DFT-r2SCAN predicts that interstitial silver in diamond cubic elemental silicon (in its lowest form at each charge) has an elastic dipole P at charge +1, Fermi level at the valence band maximum, with P_ij = P δ_ij (positive for expansion of the host) of 8.6 eV.

HSE06 on r2SCAN geometries predicts that a Zn atom (bonded to 4 O; 2.42 Å from the defect) at interstitial H (charge +1; as a hydroxyl; nearest metals Zn at 2.4 Å, In at 2.7 Å, In at 2.9 Å, In at 2.9 Å and In at 2.9 Å) in non-crystalline In–Ga–Zn oxide with [In]:[Ga]:[Zn] = 5:1:3 (remark: such values missed their lab check; a learned potential made the glass; includes a lasting rearrangement of the glass) has a ⁶⁷Zn quadrupolar coupling constant C_Q of -17.2 MHz.